r2SCAN+SOC predicts that Zr2(PO4)2(SO4) (space group Pc) has a valence-band spin splitting of 0.00 meV and a SOC-induced conduction-band spin splitting of 8 meV.

DFT-r2SCAN predicts that PrSiP3 (space group Pna21) has a ratio of bulk to shear moduli (K/G) of 1.53, a P-wave velocity V_P of 5.58 km/s, a speed of sound (transverse waves) of 3.30 km/s, a Debye-averaged speed of sound of 3.65 km/s, a Debye temperature of 390 K and a minimum lattice thermal conductivity κ_min of 0.87 W/m-K.